Simulation summary

## NiTi4(PO4)6 (R-3)
r2SCAN+U results
highest phonon frequency: 1293 cm-1
highest longitudinal phonon frequency at gamma: 1289 cm-1
mean phonon frequency: 505 cm-1
Debye temperature of the mean phonon frequency: 969 K
widest phonon gap: 246 cm-1
zero point energy: 93.9 meV/atom

## vanadium rhodium arsenide (VRhAs) (Pnma, orthorhombic)
DFT (r2SCAN) results
remark: may be too low, without LO-TO splitting
highest phonon frequency: 301 cm-1

## K2Al2Si3O10 (Fdd2)
DFT (r2SCAN) results
highest phonon frequency: 1141 cm-1
highest longitudinal phonon frequency at gamma: 1141 cm-1
mean phonon frequency: 475 cm-1
Debye temperature of the mean phonon frequency: 911 K
widest phonon gap: 139 cm-1
zero point energy: 88.3 meV/atom

## GeAsTe<sub>3</sub> (P-31m, trigonal)
r2SCAN+rVV10 results
highest phonon frequency: 300 cm-1
mean phonon frequency: 114 cm-1
Debye temperature of the mean phonon frequency: 218 K
widest phonon gap: 62 cm-1
zero point energy: 21.1 meV/atom
isochoric specific heat at 298 K: 0.227 J/(g K)

## ordered ZnSn<sub>0.5</sub>Ge<sub>0.5</sub>N<sub>2</sub> (Pmn2<sub>1</sub>, orthorhombic)
DFT (r2SCAN) results
highest phonon frequency: 756 cm-1
highest longitudinal phonon frequency at gamma: 756 cm-1
mean phonon frequency: 386 cm-1
Debye temperature of the mean phonon frequency: 740 K
widest phonon gap: 115 cm-1
zero point energy: 71.8 meV/atom

## erbium chromium sulfide (Er<sub>3</sub>CrS<sub>6</sub>) (Pnnm, orthorhombic)
DFT (r2SCAN) results
highest phonon frequency: 407 cm-1
highest longitudinal phonon frequency at gamma: 407 cm-1
mean phonon frequency: 207 cm-1
Debye temperature of the mean phonon frequency: 397 K
widest phonon gap: 23 cm-1
zero point energy: 38.5 meV/atom

## CoTeO<sub>4</sub> (P2/m, monoclinic)
r2SCAN+U+rVV10 results
highest phonon frequency: 738 cm-1
highest longitudinal phonon frequency at gamma: 738 cm-1
mean phonon frequency: 385 cm-1
Debye temperature of the mean phonon frequency: 738 K
widest phonon gap: 21 cm-1
zero point energy: 71.5 meV/atom

## NaHSeO4 (P21/c)
DFT (r2SCAN) results
highest phonon frequency: 3169 cm-1
highest longitudinal phonon frequency at gamma: 3169 cm-1
mean phonon frequency: 557 cm-1
Debye temperature of the mean phonon frequency: 1069 K
widest phonon gap: 1779 cm-1
zero point energy: 103.6 meV/atom

## Cs4Mn2PdF12 (I41/amd)
r2SCAN+U results
highest phonon frequency: 652 cm-1
highest longitudinal phonon frequency at gamma: 644 cm-1
mean phonon frequency: 221 cm-1
Debye temperature of the mean phonon frequency: 424 K
widest phonon gap: 93 cm-1
zero point energy: 41.1 meV/atom

## ZnV2O6 (Pbcn)
DFT (r2SCAN) results
highest phonon frequency: 932 cm-1
mean phonon frequency: 400 cm-1
Debye temperature of the mean phonon frequency: 768 K
widest phonon gap: 0 cm-1
zero point energy: 74.5 meV/atom
isochoric specific heat at 298 K: 0.620 J/(g K)

## ordered Rb<sub>0.375</sub>K<sub>0.625</sub>H (R-3m, rhombohedral)
DFT (r2SCAN) results
highest phonon frequency: 780 cm-1
highest longitudinal phonon frequency at gamma: 780 cm-1
mean phonon frequency: 334 cm-1
Debye temperature of the mean phonon frequency: 641 K
widest phonon gap: 298 cm-1
zero point energy: 62.1 meV/atom

## Ca<sub>3</sub>Cu<sub>2</sub>O<sub>4</sub>Cl<sub>2</sub> (I4/mmm, tetragonal)
DFT (r2SCAN) results
highest phonon frequency: 664 cm-1
highest longitudinal phonon frequency at gamma: 662 cm-1
mean phonon frequency: 260 cm-1
Debye temperature of the mean phonon frequency: 498 K
widest phonon gap: 0 cm-1
zero point energy: 48.3 meV/atom

## MgTe<sub>6</sub>O<sub>13</sub> (R-3, rhombohedral)
DFT (r2SCAN) results
highest phonon frequency: 809 cm-1
highest longitudinal phonon frequency at gamma: 808 cm-1
mean phonon frequency: 332 cm-1
Debye temperature of the mean phonon frequency: 638 K
widest phonon gap: 48 cm-1
zero point energy: 61.8 meV/atom

## NbPt2 (Immm)
DFT (r2SCAN) results
highest phonon frequency: 269 cm-1
mean phonon frequency: 138 cm-1
Debye temperature of the mean phonon frequency: 265 K
widest phonon gap: 0 cm-1
zero point energy: 25.7 meV/atom
isochoric specific heat at 298 K: 0.149 J/(g K)

## Ba3GeO (I4/mcm)
r2SCAN+rVV10 results
remark: has imaginary modes; may be too low, without LO-TO splitting
highest phonon frequency: 327 cm-1

## LaInTe2 (Amm2)
r2SCAN+rVV10 results
highest phonon frequency: 173 cm-1
highest longitudinal phonon frequency at gamma: 168 cm-1
mean phonon frequency: 96 cm-1
Debye temperature of the mean phonon frequency: 185 K
widest phonon gap: 10 cm-1
zero point energy: 17.9 meV/atom

## silver magnesium indium selenide (AgMgInSe<sub>3</sub>) (Cm, monoclinic)
r2SCAN+rVV10 results
highest phonon frequency: 322 cm-1
highest longitudinal phonon frequency at gamma: 322 cm-1
mean phonon frequency: 146 cm-1
Debye temperature of the mean phonon frequency: 279 K
widest phonon gap: 25 cm-1
zero point energy: 27.1 meV/atom

## BaInGeF (P4/nmm, tetragonal)
r2SCAN+rVV10 results
remark: may be too low, without LO-TO splitting
highest phonon frequency: 270 cm-1

## magnesium scandium tungsten oxide (Mg<sub>2</sub>ScWO<sub>6</sub>) (P1, triclinic)
r2SCAN+U results
highest phonon frequency: 820 cm-1
highest longitudinal phonon frequency at gamma: 816 cm-1
mean phonon frequency: 379 cm-1
Debye temperature of the mean phonon frequency: 727 K
widest phonon gap: 62 cm-1
zero point energy: 70.5 meV/atom

## Fe14O15 (P-1)
r2SCAN+U results
highest phonon frequency: 572 cm-1
highest longitudinal phonon frequency at gamma: 560 cm-1
mean phonon frequency: 299 cm-1
Debye temperature of the mean phonon frequency: 573 K
widest phonon gap: 0 cm-1
zero point energy: 55.6 meV/atom

## Ag3MnF8 (R-3)
r2SCAN+U results
remark: may be too low, without LO-TO splitting
highest phonon frequency: 589 cm-1

## BaMnSiSe<sub>4</sub> (P2<sub>1</sub>/m, monoclinic)
r2SCAN+rVV10 results
highest phonon frequency: 476 cm-1
highest longitudinal phonon frequency at gamma: 476 cm-1
mean phonon frequency: 157 cm-1
Debye temperature of the mean phonon frequency: 301 K
widest phonon gap: 119 cm-1
zero point energy: 29.2 meV/atom

## eldfellite (NaFe(SO<sub>4</sub>)<sub>2</sub>)
r2SCAN+U results
highest phonon frequency: 1306 cm-1
mean phonon frequency: 488 cm-1
Debye temperature of the mean phonon frequency: 936 K
widest phonon gap: 302 cm-1
zero point energy: 90.7 meV/atom
isochoric specific heat at 298 K: 0.726 J/(g K)

## clinopyroxene CaZnGe<sub>2</sub>O<sub>6</sub>
DFT (r2SCAN) results
highest phonon frequency: 891 cm-1
highest longitudinal phonon frequency at gamma: 872 cm-1
mean phonon frequency: 374 cm-1
Debye temperature of the mean phonon frequency: 717 K
widest phonon gap: 159 cm-1
zero point energy: 69.5 meV/atom